Simulation summary

Within optB88-vdW, CSr3 (Cmme) is found to have an electronic density of states near the Fermi level (within about 0.2 eV) of 1.018 states/eV per atom.
Within vdW-DF-cx, As2Ga2S3Te3 (R3m) is found to have a calculated VBM–CBM gap of 0.00 eV.
ZnP2 (Pna21) (at 5 GPa) was studied in DFT-PBEsol, where its effective mass of electrons equals 0.46 m_e.
Within MACE-MPA-0 (machine-learned potential), LaNaO6Zr2 (C2/c) is found to have a G_VRH of 27.35 GPa, an E_Hill of 71.46 GPa, a relative energy vs. the R3 polymorph of 80.13 meV atom⁻¹, a Poisson's ratio (Hill) of 0.306, a longitudinal sound speed in the polycrystalline material of 4.844 km/s and a polycrystalline transverse sound velocity of 2.560 km/s.
Al5Ir2Ti (I4/mmm) was studied in HSE12, where its lowest zone-center optical phonon frequency (negative if imaginary) equals 117.1 cm⁻¹.
Ga6InP6Sb (R3m) was studied in DFT-PBEsol, where its formation enthalpy equals -0.29 eV atom⁻¹.
K2Al2S3Te (C2) was studied in DFT-PBEsol (remark: doubtful), where its harmonic mean of the directional hole effective masses equals 1.005 m_e.
HgS (P42/mnm) was studied in sX-LDA, where its calculated minimum direct band gap equals 0.332 eV. When HgS (red HgS, P3121) is measured, the band gap is 2.1 eV.